Simulation summary

Within ωB97M-V//PBE0-D3(BJ), the gas-phase reaction GaMe2(NEt2) → GaMe2(NHEt) + C2H4 (remark: not checked against measurements) is found to have a heat of reaction at 298 K (ΔH, negative if exothermic) of 73.4 kJ/mol, a ΔrG (298 K, 1 bar) of 22 kJ/mol, a ΔrG (500 K, 1 bar) of -14 kJ/mol and a ΔrG (700 K, 1 bar) of -50 kJ/mol.

ZnO [P63mc] (wurtzite structure, in shear on (11-20) along [0001], other stresses relaxed) was studied in r²SCAN (remark: on a k-mesh that may miss the band edges), where its calculated band gap at 17.5% shear strain equals 1.07 eV, its calculated band gap at 21% shear strain equals 1.03 eV and its calculated band gap at 24.5% shear strain equals 1.01 eV.